Computed values

1. Ba2AuO2Br (space group R-3m): HSE06 hybrid DFT (remark: doubtful: it includes the strain energy of another functional's geometry) formation energy from the elements -2.1 eV/atom
2. RhCu4Al5 (space group P4/m): r2SCAN meta-GGA formation energy from the elements -0.4 eV/atom